DFT results

With PBEsol, we obtain for interfacial diffusion of P at the Cu(111)/TaN(0001) coincidence interface with Ta-terminated WC-type TaN (surface cell ratio 4:3, misorientation 30°, ε1 = -0.6% and ε2 = -0.6% in TaN) (remark: the same calculation in r2SCAN missed its lab check; an idealized interface) a P_Cu–V_Cu pair migration barrier along [-101] of 0.83 eV and a P_Cu–V_Cu pair migration barrier along [1-21] of 0.83 eV.